Compound, Symmetry, Case, Functional, Remark, Result
O on N's site in a stack of monoclinic HfO2(010) between TiN(001) electrodes, -, "4.2 Å into the electrode, measured from interface 2, bonded to 6×Ti, 9.4×10¹³/cm²", DFT (PBEsol), one site in one model; not checked against measurements, "defect formation energy at the electrode Fermi level, referenced to O2 and N2 molecules -1.66 eV"
monoclinic arsenic triselenide (As2Se3), C2/m, "Sn_As, 4i Wyckoff site, 6 Se neighbours, mean distance 2.68 Å", DD-RSH-CAM, -, "minimum Sn–Se interatomic distance in charge state +1 2.64 Å; Sn displacement from the ideal lattice site, charge state +1 0.04 Å; minimum Sn–Se interatomic distance in charge state -1 2.82 Å; Sn displacement from the ideal lattice site, charge state -1 0.12 Å"
gaseous SnH2(py), -, name: dihydrido(pyridine)tin, r2SCAN-D4//ωB97X-D3(BJ), not checked against measurements, IE_v 7.27 eV; IE_ad 6.75 eV; EA (vertical) 0.36 eV; electron affinity (adiabatic) 0.75 eV; vertical photodetachment energy of the anion 0.95 eV
YNiSn, Pnma, "r2SCAN structure, axes b < a < c", r2SCAN with spin–orbit coupling + Boltzmann transport with a constant mean free path, not checked against measurements, "three-axis-averaged transverse orbital Δρ/ρ(0) at Bℓ = 100 T nm (ℓ the mean free path) 3.1 %; three-axis-averaged transverse orbital Δρ/ρ(0) at Bℓ = 1000 T nm (ℓ the mean free path) 65 %; orbital contribution to the longitudinal magnetoresistance at Bλ = 100 T nm, averaged over x, y and z 1.3 %; orbital contribution to the longitudinal magnetoresistance at Bλ = 1000 T nm, averaged over x, y and z 21 %"
isolated neutral Rh–Ta atom pair, -, lowest unrestricted SCF solution located, scalar-relativistic ωB97M-V, unlike r2SCAN's, Nα − Nβ at R = 0.35 Å 0.00; Nα − Nβ at R = 1.2 Å 2
a-InGaZnO (In:Ga:Zn = 10:1:1), -, "O atom (bonded to 4 In; 2.85 Å from the defect) at interstitial H (charge -1; as H on metal; nearest metals In at 1.9 Å, In at 2.2 Å, In at 2.5 Å, In at 3.4 Å and In at 3.6 Å)", LAK on r2SCAN geometries, such values missed their lab check; a learned potential made the glass; usually not the lowest form at this charge; includes a lasting rearrangement of the glass, ¹⁷O quadrupolar coupling constant C_Q 2.54 MHz
H-terminated Ge(100)-(2×1) (one H per dimer atom), -, "band of the bend of GeH bonded to three Ge (8 modes per cell) at the reacting site after the step Ge-H* + Hf(NEtMe)4 → Ge-Hf(NEtMe)3* + HNEtMe, lateral cell size 1.3 nm²", r2SCAN+rVV10, "not checked against measurements; this method's intensities are noisy on Si and Ge, and weak ones by twofold or more; the product may have lower forms", IIR per cell (E ⊥ surface) 1.3 km/mol
amorphous Al2O3 with 7.2 OH per nm², -, "Mo(C6H6)2 adsorbed on a full inhibitor layer of acetylacetone (enol) (bound by Hacac + OH* → C5H7O2* + H2O; 3.6 per nm²), 1.11 nm² cell", transition-state theory on optB88-vdW//r2SCAN+rVV10, not checked against measurements; a structure isn't fully relaxed; one patch of a glass that a learned potential made; the slab has a lower form; with estimated vibrations, Arrhenius desorption activation energy of the intact molecule at 250 °C 0.70 eV; log10 k_des (k_des in s⁻¹) for desorption of the intact molecule at 150 °C 8.1; log10 k_des (k_des in s⁻¹) for desorption of the intact molecule at 250 °C 9.7; log10 k_des (k_des in s⁻¹) for desorption of the intact molecule at 350 °C 10.7